Si40O40N18C10H14 model of amorphous SiOCN with 11 at.% hydrogen, one NO molecule, at one cell's lowest site, centred 2.82 Å from the nearest atom of the undisturbed glass, closest contact O to H 2.72 Å, at rest | r²SCAN+rVV10 (remark: the glass is a bond-switching model; the search can miss sites where the gas takes an electron or reacts) | Bader charge of the molecule: -0.02 e | share of the free molecule's spin that stays on it: 0.99 | bond length in the molecule: 1.166 Å | largest displacement of an atom of the glass: 0.04 Å | strain energy of the glass: 0.00 eV
polar Pca2₁ phase of HfO2 with 6.25 cat.% Mg and 12.5 cat.% Ta, stress-free, one quasi-random Hf26Ta4Mg2O64 cell | hybrid DFT (HSE06) (remark: not checked against measurements) | computed band gap (counting any defect levels): 5.2 eV
InGaZnO4 (amorphous, low density, 5.24 g/cm³), In atom (neighbours O at 2.03, 2.08, 2.09, 2.17 and 2.36 Å; nearest metal Zn at 3.03 Å; 2.63 Å from the defect) at interstitial H (charge +1; as a hydroxyl; nearest metals Ga at 2.3 Å, Zn at 2.5 Å, In at 2.6 Å, Ga at 2.8 Å and Zn at 3.4 Å) | LAK on r²SCAN geometries (remark: such values missed their lab check, which had only other elements; a learned potential made the glass; includes a lasting rearrangement of the glass) | quadrupole coupling C_Q of ¹¹⁵In: 238 MHz | field-gradient asymmetry η: 0.52
rhodium metal (space group Fm-3m), freestanding 0.76 nm (100) film, 4 atomic layers, with 6.9 H atoms/nm² adsorbed in an ordered layer on the top face, 300 K, current along [011] | RPBE on rescaled r²SCAN geometries (remark: not checked against measurements; functionals differ widely on its moments) | ballistic conductance per width: 17.9 G₀/nm | ballistic conductance per cross-sectional area: 1.80 ×10¹⁵ S/m² | ratio to the bulk's ballistic conductance per area: 0.795 | ratio to the bulk's conductivity (at the same constant relaxation time): 0.472 | ratio to the clean film's ballistic conductance (along the same crystal direction): 0.894
gas-phase dissociation NbF4(NHMe) → NbF4 + NHMe | PBE0-D3(BJ)//ωB97X-D3(BJ) (remark: not checked against measurements) | bond dissociation energy at 0 K: 3.20 eV
hexagonal gallium(III) nitride, complex of a vacant Ga site and a vacant N site (Va(Ga)–Va(N)), charge -1, spin 1/2, about C1 symmetry, nucleus: N with 4 Ga at 1.95 to 1.96 Å, 2.98 Å from the atom with the most spin | r²SCAN on HSE06 geometries (remark: in a test radical the isotropic part was over 25% off the all-electron value) | isotropic ¹⁴N hyperfine coupling a: 5.06 MHz | axial ¹⁴N hyperfine coupling b (A∥ = a + 2b): 2.26 MHz
diamond cubic silicon (space group Fd-3m), substitutional In dopant (In(Si)), charge -1 | DFT (r2SCAN) | displacement of In from the lattice site: 0.00 Å
polar orthorhombic (Pca21) HfO2 with Si on 6.25% of the cation sites and Ce on 6.25% of the cation sites, stress-free, one quasi-random Hf28Si2Ce2O64 cell | DFT (LDA) (remark: not checked against measurements) | Hill bulk modulus: 196 GPa | Hill shear modulus: 92 GPa
gaseous TaH2Cl, name: chlorodihydridotantalum | binary-encounter-Bethe (BEB) theory on Hartree-Fock orbitals with an ωB97M-V threshold (remark: not checked against measurements; Hartree-Fock's electronic state may differ from DFT's) | total electron-impact ionization cross section at 70 eV: 9.34 Å² | total electron-impact ionization cross section at 100 eV: 8.82 Å² | total electron-impact ionization cross section at 200 eV: 6.75 Å² | total electron-impact ionization cross section at 500 eV: 3.86 Å² | total electron-impact ionization cross section at 1000 eV: 2.32 Å²
coherently strained Os film on bare TiN(100) | r²SCAN+rVV10 (remark: this method missed its lab check on wetting) | energy per atom to add monolayer 1 from the unstrained bulk metal (negative if it wets): 2.41 eV | energy per atom to add monolayer 2 from the unstrained bulk metal: -0.12 eV | energy per atom to add monolayer 3 from the unstrained bulk metal: 0.82 eV | change in surface energy from the first monolayer, against the bulk metal: 4.32 J/m² | binding energy per atom of the first monolayer against free atoms (positive if bound): 6.15 eV
the reaction O2* → 2 O* on Ir(111) precovered with 5.8 O per nm², 1.03 nm² cell | harmonic transition-state theory on rev-vdW-DF2 (remark: this method missed its lab check on clean surfaces' barriers) | log10 of the forward rate constant in s⁻¹ (200 °C): 11.1 | log10 of the forward rate constant in s⁻¹ (300 °C): 11.4 | log10 of the forward rate constant in s⁻¹ (400 °C): 11.7 | log10 of the backward rate constant in s⁻¹ (300 °C, per site at unit coverages): -3.8
amorphous Si3N4 with 4.3 NH2 and 4.3 NH per nm², reaction N-H* + MoO2Cl2 → N-MoO2Cl* + HCl at a full inhibitor layer of CF3COOH (bound by CF3COOH + NH2* → C2O2F3* + NH3; 3.4 per nm²), less one molecule per cell,, 1.16 nm² cell, gas at 10 Pa | transition-state theory on optB88-vdW//r²SCAN+rVV10 (remark: not checked against measurements; its edge-sharing tetrahedra may be unusually reactive; one patch of a glass that a learned potential made; the slab has a lower form; with estimated vibrations) | Arrhenius activation energy of the reaction from the adsorbed state (400 °C): 1.14 eV | log10 of the rate constant of the reaction from the adsorbed state in s⁻¹ (400 °C): 4.7 | log10 of the reverse rate constant in s⁻¹ (400 °C): 12.7 | log10 of the reaction probability per collision (400 °C): -5.7
amorphous In-Ga-Zn oxide (In:Ga:Zn = 2:3:1), Zn atom (bonded to 5 O; 3.43 Å from the defect) at interstitial H (charge +1; as a hydroxyl; nearest metals Ga at 2.4 Å, In at 2.4 Å, Zn at 2.5 Å, Ga at 2.6 Å and Ga at 2.9 Å) | LAK on r²SCAN geometries (remark: such values missed their lab check; a learned potential made the glass) | quadrupole coupling C_Q of ⁶⁷Zn: 20.1 MHz
α-cristobalite SiO2(101) with 4.9 single silanols per nm², O atom (in C2H6InO3; bonded to 2 O) of the adsorbed product of the step O-InMe2* + O3 → O-InMe(CH2-OOOH)* (earlier: InMe3 binds at O-H and loses Me as CH4), coverage 0.61 per nm² | r²SCAN ΔSCF on r²SCAN+rVV10 geometries (remark: not checked against measurements; the product may have lower forms) | initial-state part of the O 1s shift (relative to O bonded to 2 O in gaseous O3): -4.51 eV
non-crystalline In–Ga–Zn oxide with [In]:[Ga]:[Zn] = 4:2:3, In atom (bonded to 6 O; 3.45 Å from the defect) at interstitial H (charge -1; as H on metal; nearest metals Zn at 1.6 Å, In at 1.9 Å, In at 2.4 Å, In at 3.1 Å and In at 3.2 Å) | DFT (r2SCAN) (remark: not checked against measurements; a learned potential made the glass; usually not the lowest form at this charge; includes a lasting rearrangement of the glass; without the cell's charged background, about 0.2 eV higher per unit of positive charge; with the core hole its sign may differ) | initial-state In 1s binding-energy shift (relative to its element's mean in the defect-free film): -0.25 eV | initial-state In 1s binding-energy shift (relative to the same atom without the defect): 0.01 eV
Ta(NH3)I3*-to-Ta(NH2)(HI)I2* step on an ε-TaN(10-11) slab terminated by N atoms | r²SCAN+rVV10//rev-vdW-DF2 (remark: this method puts whole depositions too far uphill) | reaction energy (each species adsorbed separately): 1.57 eV
polar dissociation of an isolated PtBr4 molecule to PtBr3⁺ and Br⁻ by electron impact | CCSD(T)//ωB97X-D3(BJ) (remark: not checked against measurements; a ground state's spin is unsure) | thermochemical threshold energy at 0 K: 7.80 eV
the aqueous oxidation of the In-P bond of In(OH)2(H2O)-PH2 (a cluster model of InP) by Cl2, 3 further explicit waters, etchant at 1 mol/L, multistep oxidation | LC-ωPBE-D3(BJ)/SMD//B3LYP-D4 (remark: this method missed its lab check; rough, as its top isn't a saddle; the metal has fewer neighbors than in many solids, so may react far more easily than its film; the metal may hold too few waters; ωB97M-V's barriers on metals are below measured ones) | Gibbs energy barrier at 25 °C (largest rise from the reactants or any minimum reached first): 8.1 kJ/mol | log10 of the Eyring rate per bond in s⁻¹ (25 °C, 1 mol/L of etchant): 11.4
electron-impact dissociative attachment of CHI3 gas forming CHI2 and I⁻ | CCSD(T)//ωB97X-D3(BJ) (remark: not checked against measurements) | thermochemical threshold energy at 0 K: -1.08 eV
amorphous HfO2 with 6.7 OH per nm², H2 adsorbed on a full inhibitor layer of (dimethylamino)trimethylsilane (bound by SiMe3(NMe2) + H* → SiC3H9* + C2H7N; 2.5 per nm²), 1.19 nm² cell, gas at 10 Pa | transition-state theory on ωB97M-V//r²SCAN+rVV10 (remark: r2SCAN+rVV10 missed its lab check on layers' densities and losses; one patch of a glass that a learned potential made) | log10 of the equilibrium fractional coverage by the intact molecule, ignoring reactions (250 °C): -7.6
CH3CNC adsorbed on Ru(10-15) | rev-vdW-DF2 (remark: this method missed its lab check) | formation energy (against CH4(g), NH3(g) and H2(g)): 2.69 eV
non-crystalline In–Ga–Zn oxide with [In]:[Ga]:[Zn] = 1:3:6, O atom (bonded to 2 Ga and 1 Zn; 3.42 Å from the defect) at an O vacancy (charge 0; the missing O was bonded to 1 Ga and 3 Zn; nearest metals Zn at 1.5 Å, Zn at 1.6 Å, Zn at 1.9 Å, Ga at 2.6 Å and Zn at 3.1 Å) | DFT (r2SCAN) (remark: such values missed their lab check; a learned potential made the glass; includes a lasting rearrangement of the glass) | quadrupole coupling C_Q of ¹⁷O: -4.52 MHz | field-gradient asymmetry η: 0.74
amorphous In-Zn oxide (In:Zn = 1:5), O atom (neighbours Zn at 1.89 Å (which has 3 O), Zn at 1.91 Å (4 O), In at 2.03 Å (4 O); 3.22 Å from the defect) at an O vacancy (charge +1; the missing O was bonded to 1 In and 3 Zn; nearest metals Zn at 1.3 Å, Zn at 1.7 Å, Zn at 2.3 Å, In at 2.6 Å and Zn at 3.3 Å) | HSE06 on r²SCAN geometries (remark: not checked against measurements; a learned potential made the glass; it may ionize in a larger cell; this form is never the stable one in HSE06) | isotropic ¹⁷O hyperfine coupling: -22.1 MHz | principal ¹⁷O hyperfine value (smallest in size): -14.7 MHz | principal ¹⁷O hyperfine value (middle in size): -15.3 MHz | principal ¹⁷O hyperfine value (largest in size): -36.2 MHz
polar orthorhombic zirconium dioxide, substitutional Rh on the Zr site (Rh(Zr)) | r²SCAN with HSE06 band edges (remark: less sure for a partly filled d or f shell; the host's gap may be too narrow) | transition level above valence band (+2/+1): 0.78 eV | transition level below conduction band (+2/+1): 4.72 eV | transition level above valence band (+1/0): 1.41 eV | transition level below conduction band (+1/0): 4.09 eV | transition level above valence band (0/-1): 2.10 eV | transition level below conduction band (0/-1): 3.39 eV